First-principles data

AlInSi2O7 (C2)
functional: PBEsol
static ε_r: 13

rhombohedral BaTiO3, biaxial ε_∥ = +1.6%, (11-20) plane
functional: r2SCAN
remark: doubtful: two programs disagree under PBEsol
static ε_r: 30
lab value: unstrained BaTiO3 (trigonal, R3m): static permittivity 500 (173 to 203 K, approximate, below 1e8 Hz)

Ag2ZnSiTe4 (#82)
functional: PBEsol
remark: doubtful
static ε_r: 13

cubic CaHfF6
functional: LDA
static ε_r: 5